Compound, Space group, Theory, "E_mix (ref. GaSb and GaAs, both F-43m) [meV/atom]"
Ga4SbAs3, P-43m, WC, 22.41
CuAu-I-type Ga2SbAs, -, PBE+D3(BJ), 29.51